First-principles data

formula; symmetry; case; functional; remark; surface energy per unit area [J m-2]
Y2PtSi; P21/m; (001) surface, 7.3 Å film; r²SCAN+SOC; doubtful: it includes the strain energy of another functional's geometry; 1.32
ordered ScP0.5As0.5(11-20) slab; R-3m; 5.6 Å film; SCAN+rVV10; doubtful: it includes the strain energy of another functional's geometry; 1.80
Al2NiSr(11-20) slab; R-3m; 12.5 Å film; r2SCAN meta-GGA; -; 1.13
Al4Cu2Ag(100) slab; I4mm; 5.5 Å film; r2SCAN meta-GGA; doubtful: it includes the strain energy of another functional's geometry; 1.19
Ni3Nb(0001) slab; P63/mmc; 8.5 Å film; DFT-LDA; doubtful: it includes the strain energy of another functional's geometry; 2.71
CoFeSi(10-10) slab; P-62m; 20.3 Å film; r2SCAN meta-GGA; -; 2.57
Cu3FeZr4(110) slab; P4/mmm; 11.3 Å film; EAM (force field); -; 2.12
Sc4Ru2PdGa; R-3m; (11-20) surface, 9.1 Å film; WC; doubtful: it includes the strain energy of another functional's geometry; 1.71
Pt3RuY4(110) slab; P4/mmm; 4.8 Å film; PET-OMat-S (machine-learned potential); -; 0.99
SnNb(001) slab; Cmcm; 11.1 Å film; r²SCAN+D3(BJ); -; 2.32
Ca2N2I(010) slab; C2/c; 4.1 Å film; DFT (PBEsol); -; 0.60
ZnHgCd3S5(11-20) slab; R3m; 8.1 Å film; PET-MAD-S 1.6 (machine-learned potential); -; 0.37